TASK on r2SCAN geometries run on GaAlAs2 (space group P-4m2) in which Mg replaces 6.25% of the Ga atoms (6.8×10²⁰ cm⁻³), ordered alloy, periodic dopants in charge state q = 0, undoped lattice parameters from r2SCAN, w/o SOC (remark: not checked against measurements) finished: no. of itinerant holes per dopant atom = 1
LAK on r2SCAN geometries run on a-InZnO (In:Zn = 5:1), In atom (bonded to 5 O; to 6 O without the defect; 2.36 Å from the defect) at an O vacancy holding two H (charge 0; as two H on metals; the missing O was bonded to 3 In; nearest metals In at 1.8 Å, In at 2.3 Å, In at 2.4 Å, In at 3.1 Å and In at 3.3 Å) (remark: such values missed their lab check, which had only other elements; a learned potential made the glass) finished: indium-115 quadrupolar coupling C_Q = 93 MHz
r²SCAN run on a-InZnO (In:Zn = 2:1), O atom (bonded to 4 In; 3.25 Å from the defect) at interstitial H (charge +1; as a hydroxyl; nearest metals Zn at 2.4 Å, In at 2.6 Å, Zn at 2.8 Å, In at 2.9 Å and In at 2.9 Å) (remark: not checked against measurements; a learned potential made the glass; without the cell's charged background, about 0.2 eV higher per unit of positive charge; with the core hole its sign may differ) finished: initial-state contribution to the O 1s binding energy shift from the average over O atoms in the defect-free film = 0.22 eV, O 1s binding energy shift without final-state effects, relative to the same atom in the absence of the defect = 0.24 eV
PBEsol run on hydroxylated α-cristobalite SiO2(101) (single silanols, 4.9 OH/nm²), band of the O-H stretch of weakly hydrogen-bonded OH bonded to Si (the lower in wavenumber of 2 such; one mode per cell) at the reacting site before the step O-HfI3* + H → O-HfI2* + HI (earlier: HfI4 binds at O-H and loses I as HI), simulation cell of 1.6 nm² (remark: such values missed their lab check in r2SCAN+rVV10) finished: harmonic wavenumber = 3420 cm^-1